Within r²SCAN, the Si vacancy at the stacking fault on (110) in WSi2 [I4/mmm] (with a shift of 1/4[1-11]) is found to have a ΔV_rel at a site remote from the fault plane of -2.0 Å^3.
The reaction [C2F3O2]* + Hf(NMe2)4 → NMe2* + [C2F3O2]Hf(NMe2)3 (Hf(NMe2)4 = tetrakis(dimethylamido)hafnium) at a full inhibitor layer of CF3COOH (bound by CF3COOH + NH2* → C2O2F3* + NH3; 3.4 per nm²), less one molecule per cell, on a-Si3N4 slab terminated by NH2 (4.3 nm⁻²) and NH (4.3 nm⁻²) (1.16 nm² cell, gas at 10 Pa) was studied in transition-state theory on ωB97M-V//r²SCAN+rVV10 (remark: not checked against measurements; an unconfirmed saddle; its edge-sharing tetrahedra may be unusually reactive; one patch of a glass that a learned potential made; the slab has a lower form; with estimated vibrations), where its log10 of the net rate per site in s⁻¹ at 150 °C, ignoring competing reactions equals -21.3, its log10 of the net rate per site in s⁻¹ at 250 °C, ignoring competing reactions equals -18.4 and its log10 of the net rate per site in s⁻¹ at 350 °C, ignoring competing reactions equals -16.3.
the reaction CH3OH* → CH3* + OH* on Al/Ni-terminated NiAl(110) was studied in r²SCAN+rVV10//rev-vdW-DF2 (remark: not checked against measurements), where its ΔE of reaction with adsorbates at infinite separation equals -0.61 eV.
Within rev-vdW-DF2, Ru in place of one Co atom in the top plane of the Co/Si-terminated CoSi2(110) surface (remark: this method missed its lab check on pure metals) is found to have an E_f(Ru_Co) vs. solid Ru and FM bulk Co of 0.03 eV and an energy change on moving the impurity to this site from an equivalent site 3.8 Å below the surface of -0.83 eV.
Within r²SCAN with semicore states, an In atom (bonded to 5 O at 2.08 to 2.23 Å) in In-Ga-Zn oxide (amorphous, 5:1:3 metal atomic ratio) (defect-free, quenched sample 1) (remark: such values missed their lab check, which had only other elements; a learned potential made the glass) is found to have a ¹¹⁵In quadrupole coupling C_Q (eQV_zz/h) of -170 MHz.
gaseous InMe2(NHtBu) (name: (tert-butylamido)dimethylindium) was studied in ωB97M-V without VV10//ωB97X-D3(BJ), where its electric dipole moment equals 0.33 D.
Within RPBE//rev-vdW-DF2, the reaction cyclo[CH2CH2CH2CH2CHCH]* → cyclo[CH2CH2CH2CHCHCH]* + H* on Cu(111) (remark: the reactant is unbound in this method, so this means little) is found to have an activation energy from the adsorbed reactant of 1.45 eV.
Ag on Zn's site next to interstitial H in wurtzite ZnO [P63mc] (charge 0, Cs symmetry, local vibrational mode: the highest of 4, mainly a stretch of O-H) was studied in r²SCAN, where its kinetic energy distribution (KED) fraction for the H atom in the defect equals 0.94, its fraction of the mode's kinetic energy on one O atom 0.98 Å from the defect H atom equals 0.06 and its inclination to the c axis of the motion of the hydrogen atom in the defect equals 73 °.
Within LAK, Sc3RhC4 [#71] (r2SCAN structure, axes a < b < c) (remark: the lattice has imaginary phonons at 295 K in one or more functionals) is found to have a ballistic conductance per unit area across the (111) plane of 0.485 ×10¹⁵ S/m².
Within HSE06-D3//r²SCAN+rVV10, SiMe3Cl adsorbed on hydroxylated α-Al2O3(0001), with 15.3 bridging OH per nm² (coverage 0.73 per nm², intact) (remark: not checked against measurements) is found to have an energy of adsorption, negative when adsorption is favorable of -0.64 eV.
Within RPBE//rev-vdW-DF2, the reaction Ir(EtCp)(cod)(g) + 9/2 CH3CH(CH3)OH(g) → Ir(s) + 9/2 CH3C(CH3)O(g) + 15/2 C2H4(g) (cod: 1,5-cyclooctadiene) (remark: this method missed its lab check, putting depositions too far uphill) is found to have an electronic energy change of the reaction, ΔE of 3.16 eV, a reaction free energy at 200 °C with each gas at 1 bar of -3.43 eV, a reaction free energy at 300 °C with each gas at 1 bar of -4.64 eV and a reaction free energy at 400 °C with each gas at 1 bar of -5.84 eV.
gaseous YH(vinyl)2 (name: hydridodivinylyttrium) was studied in binary-encounter-Bethe (BEB) theory on Hartree-Fock orbitals with an ωB97M-V threshold (remark: not checked against measurements; Hartree-Fock's electronic state may differ from DFT's), where its kiz (Maxwellian, Te = 2 eV) equals 7e-16 m³/s, its kiz (Maxwellian, Te = 3 eV) equals 4.8e-15 m³/s, its kiz (Maxwellian, Te = 5 eV) equals 2.7e-14 m³/s and its kiz (Maxwellian, Te = 10 eV) equals 1.2e-13 m³/s.
Within r²SCAN+rVV10, the reaction AlMe2(OiPr) → AlMe(OiPr)* + Me* (AlMe2(OiPr) = isopropoxodimethylaluminium) at a full inhibitor layer of acetic acid (bound by AcOH → C2H3O2* + ½ H2; 7.4 per nm²), less one molecule per cell, on pristine W(110) (1.48 nm² cell) (remark: not checked against measurements; from a constrained structure, not a true saddle; the inhibitors move aside, over an unknown barrier) is found to have a transition-state energy relative to the separated reactants of 0.81 eV, an Ea from the adsorbed state of 1.27 eV and a ΔE‡ shift of the TS level by the inhibitor (inhibited − uninhibited, best site on each) of 3.80 eV.
the splitting of adsorbed BN into boron and nitrogen adatoms on the ruthenium/silicon-terminated (110) face of RuSi with the CsCl crystal structure was studied in harmonic transition-state theory on optB88-vdW//rev-vdW-DF2 (remark: the same calculation in rev-vdW-DF2 missed its lab check on barriers; the surface itself rearranges; only an estimate, as no saddle converged), where its log10(kf/s⁻¹) at 200 °C equals -2.9, its log10(kf/s⁻¹) at 300 °C equals -0.2, its log10(kf/s⁻¹) at 400 °C equals 1.7 and its lg(k_rev/s⁻¹) at 300 °C, site-normalised, unit coverages equals 9.9.
Within r²SCAN+rVV10, the reaction Si-H + H2S → Si-SH + H2 of one molecule with one Si-H bond in non-crystalline SiCN hydrogenated to 39 at.% H (cell formula Si36N22C28H54) (at one 1.5 Å bond picked for a low product, with the attacked Si bonded to 1 H, 1 N and 2 C, and the leaving H to 1 Si) (remark: the glass is a bond-switching model) is found to have a zero-point energy correction to the pre-reaction complex energy (relative to the free gas and the empty glass) of 0.03 eV, a ΔZPE‡ relative to the separated gas molecule and glass host of -0.03 eV and a ΔZPE of reaction (free gas + empty glass → reacted glass + gas-phase by-product) of -0.10 eV.
the reaction [WO(O2)2(OH)(H2O)]⁻(aq) ⇌ [WO(O2)2(OH)2]²⁻(aq) + H⁺(aq) (ligand, in any protonation state: peroxide) was studied in ωB97M-V/SMD//B3LYP-D4 with 12 explicit outer waters plus a DLPNO-CCSD(T) correction found without them (remark: the same calculation in ωB97M-V/SMD missed its lab check; the method's mean absolute error on like measurements is 1.9 log units), where its −log Ka at 25 °C equals 12.4.